Simulation summary

[PBE+D3(BJ)] ordered W₀.₂₅Mo₀.₇₅S₂ (Pmm2, orthorhombic), neutral S vacancy (site 4 of 4), 24-atom cell: mean outward shift of the defect site's first shell of neighbours = -0.026 Å, largest shift of a host atom = 0.039 Å
[DFT (LDA)] Pt₂HgSe₃ (P3̄m1, trigonal), neutral Pt vacancy (6-fold site), 36-atom cell: mean outward shift of the defect site's first shell of neighbours = 0.130 Å, largest shift of a host atom = 0.132 Å
[DFT-r2SCAN] In₅GaPAs₅ (P3m1, trigonal), neutral As vacancy (site 5 of 5), 36-atom cell: mean outward shift of the defect site's first shell of neighbours = -0.318 Å, largest shift of a host atom = 0.366 Å
[DFT-PBE] Pt₂Si₃ (P6₃/mmc, hexagonal), neutral Pt vacancy, 40-atom cell: mean outward shift of the defect site's first shell of neighbours = -0.123 Å, largest shift of a host atom = 0.712 Å